Q: What does DFT (r2SCAN) give for Cu4Sn7S16 (R3m, No. 160)?
A: The nearest neighbours (Cu–S) is 2.22 Å and the nearest neighbours (Sn–S) is 2.54 Å.